Calculated properties

compound & case & functional & remark & result \\
\hline
polar orthorhombic (Pca21) HfO2 with La on 6.25% of the cation sites and Nb on 6.25% of the cation sites & (001) film at -2% biaxial strain, one quasi-random Hf28La2Nb2O64 cell, single domain, axis 1 the long one and 3 along the polarization as counted from fluorite & r2SCAN & not checked against measurements & piezoelectric charge constant d$_{33}$,f of a clamped film, perpendicular to the film plane -1.98 pm/V \\
gaseous TaHF2⁻ & doublet, anion of: difluorohydridotantalum & ωB97X-D3(BJ) & - & mode 1 harmonic frequency (6 modes sorted low to high) 101 cm⁻¹; mode 2 harmonic frequency (6 modes sorted low to high) 224 cm⁻¹; mode 3 harmonic frequency (6 modes sorted low to high) 392 cm⁻¹; mode 4 harmonic frequency (6 modes sorted low to high) 592 cm⁻¹; mode 5 harmonic frequency (6 modes sorted low to high) 609 cm⁻¹; mode 6 harmonic frequency (6 modes sorted low to high) 1693 cm⁻¹ \\